Computed values

[r²SCAN] Ni3CuGe (space group #63): nickel 3d occupation number per atom = 8.9, barycentre of the filled part of the Ni 3d band referenced to the Fermi energy = -1.95 eV, copper 3d occupation number per atom = 9.7, barycentre of the filled part of the Cu 3d band referenced to the Fermi energy = -3.38 eV, germanium 4s occupation number per atom = 1.5, barycentre of the filled part of the Ge 4s band referenced to the Fermi energy = -10.04 eV
[r²SCAN] CaPt4Zn4 (space group #137): platinum 5d occupation number per atom = 9.3, barycentre of the filled part of the Pt 5d band referenced to the Fermi energy = -3.40 eV, zinc 3d occupation number per atom = 10, barycentre of the filled part of the Zn 3d band referenced to the Fermi energy = -7.49 eV
[r2SCAN+U] Mn5Nb(PO4)6 (space group #1): manganese 3d occupation number per atom = 5.0, occupied Mn 3d band centre relative to the VBM = -3.22 eV, niobium 4d occupation number per atom = 2.5, occupied Nb 4d band centre relative to the VBM = -5.83 eV, phosphorus 3p occupation number per atom = 1.0, occupied P 3p band centre relative to the VBM = -6.02 eV
[r2SCAN+rVV10] Rb2CdSnSe4 (space group #121): rubidium 4p occupation number per atom = 6.0, occupied Rb 4p band centre relative to the VBM = -10.31 eV, cadmium 4d occupation number per atom = 10, occupied Cd 4d band centre relative to the VBM = -7.61 eV, tin 5s occupation number per atom = 1.3, occupied Sn 5s band centre relative to the VBM = -7.39 eV
[r²SCAN] UPdGe (space group #62): uranium 6d occupation number per atom = 2.5, barycentre of the filled part of the U 6d band referenced to the Fermi energy = -2.93 eV, uranium 5f occupation number per atom = 3.0, barycentre of the filled part of the U 5f band referenced to the Fermi energy = -0.64 eV, palladium 4d occupation number per atom = 9.1, barycentre of the filled part of the Pd 4d band referenced to the Fermi energy = -3.68 eV
[r²SCAN] LiRaLaTeO6 (space group #216): lanthanum 5d occupation number per atom = 1.1, occupied La 5d band centre relative to the VBM = -2.23 eV, lanthanum 4f occupation number per atom = 0.2, occupied La 4f band centre relative to the VBM = -1.35 eV, tellurium 5s occupation number per atom = 0.7, occupied Te 5s band centre relative to the VBM = -8.75 eV
[r²SCAN] Ti2PdSn (space group #139): titanium 3d occupation number per atom = 2.9, barycentre of the filled part of the Ti 3d band referenced to the Fermi energy = -1.59 eV, palladium 4d occupation number per atom = 9.2, barycentre of the filled part of the Pd 4d band referenced to the Fermi energy = -3.48 eV, tin 5s occupation number per atom = 1.4, barycentre of the filled part of the Sn 5s band referenced to the Fermi energy = -8.17 eV
[r2SCAN+U] MnSn2SbO8 (space group #65): antimony 5s occupation number per atom = 0.7, occupied Sb 5s band centre relative to the VBM = -9.17 eV, antimony 5p occupation number per atom = 1.1, occupied Sb 5p band centre relative to the VBM = -5.74 eV, oxygen 2p occupation number per atom = 5.1, occupied O 2p band centre relative to the VBM = -3.53 eV